First-principles data

At the SevenNet-l3i5 (machine-learned potential) level, a neutral Ag vacancy in tetragonal Ag2PO4 [I4/mmm] (28-atom host supercell, chemical potentials taken from the elemental phases) shows a formation energy of 0.82 eV.

At the HSE06+D3(BJ) level, a neutral Ga vacancy (site 8 of 8) in monoclinic Ga8Te3Se3S2 [Cm] (cell size N_atoms = 32) shows a computed largest energy gap near the Fermi level of 1.131 eV and a computed occupied-unoccupied gap of 0.000 eV.

According to DFT-PBEsol, a neutral Sn vacancy (site 2 of 2) in trigonal SnSi3C2Ge2 [P3m1] (cell size N_atoms = 48) has a DOS within ~0.4 eV of E_F of 0.170 states/eV per atom.

At the hybrid DFT (HSE06) level, the (11-20) surface of SrCuGe [P63/mmc] (4.1 Å film) shows a DOS within ~0.2 eV of E_F of 0.566 states/eV per atom.